rev-vdW-DF2 predicts that Hf3VS8 (R-3m) has a formation enthalpy of -1.49 eV/atom.
r2SCAN+rVV10 predicts that Sn2Ba3GeF18 (R32, rhombohedral) (remark: doubtful: it includes the strain energy of another functional's geometry) has a formation enthalpy of -3.37 eV/atom.
HSE06 hybrid DFT predicts that Ba3MoN3 (Cmcm) (remark: doubtful: it includes the strain energy of another functional's geometry) has a formation enthalpy of -0.71 eV/atom.
PET-OMat-S (machine-learned potential) predicts that Ga5PtLa (P4/mmm, tetragonal) has a formation enthalpy of -0.59 eV/atom.
DFT (PBEsol) predicts that RhMn3Ag2 (Pm) has a formation enthalpy of 0.24 eV/atom.
SCAN gives Ti4InCN2 (P-6m2) (remark: doubtful: it includes the strain energy of another functional's geometry) a formation enthalpy of -1.29 eV/atom.
HSE06 hybrid DFT predicts that Cd3Hg2S3Se2 (R3m, rhombohedral) has a formation enthalpy of -0.54 eV/atom.
DFT (PBEsol) gives In2AgCuNi2 (Amm2, orthorhombic) a formation enthalpy of 0.00 eV/atom.
HSE06 hybrid DFT gives In4SbAs3Ge4S4 (R3m, rhombohedral) (remark: doubtful: it includes the strain energy of another functional's geometry) a formation enthalpy of -0.16 eV/atom.
r2SCAN meta-GGA predicts that Cu2Ni2Co (P-3m1, trigonal) has a formation enthalpy of 0.02 eV/atom.
DFT-LDA predicts that NbW6Ta (P4/mmm, tetragonal) (remark: doubtful: it includes the strain energy of another functional's geometry) has a formation enthalpy of -0.07 eV/atom.
DFT (PBEsol) gives PbSn4HgSe6 (P2/m) a formation enthalpy of -0.39 eV/atom.